First-principles data

Formula  Space group  Case  Functional  Remark  Result
strontium copper oxide SrCu3O4  P4/mmm  -  DFT (PBEsol)  -  vt (polycrystal) 2.726 km/s; elastic Debye temperature θD 384.9 K
Ga2S2Te  Cc  uniaxially strained by +3% along [100], zero transverse strain  hybrid DFT (HSE06)  -  minimum optical phonon frequency ω_min at the Γ point (imaginary modes negative) 55.13 cm^-1
Hf2TiSiC4  P3m1  -  DFT (PBEsol)  doubtful  static dielectric constant κ 21.1
InB3AsBi3  Amm2  -  hybrid DFT (HSE06)  -  computed minimum direct band gap 0.327 eV